Calculated properties

2H-WSe2 (P63/mmc) with Ge on 2.08% of the Se sites (6.7×10²⁰ cm⁻³), bulk layered crystal, periodic array of neutral dopants, at the undoped r2SCAN+rVV10 lattice, no spin-orbit coupling
functional: TASK on r2SCAN+rVV10 geometries
remark: not checked against measurements; the valence band edge is ill-defined
calculated mean energy of the Ge p level in the gap above the valence band edge: 0.52 eV
calculated bottom of the Ge p in-gap level, above E$_{VBM}$: 0.46 eV
calculated top of the in-gap Ge p band, measured from the valence band maximum: 0.64 eV
occupancy of the Ge p level in the band gap: 0.0 %
Ge-projected weight of the Ge p-derived gap state: 32 %